cubic CaSiO3 perovskite (Pm-3m), -1.5% uniaxial strain along [001] by WC -> electron effective mass 0.39 m_0
CaBeAsH (P3m1, trigonal) by r²SCAN+SOC -> hole eff. mass (directional harmonic avg.) 0.505 m_0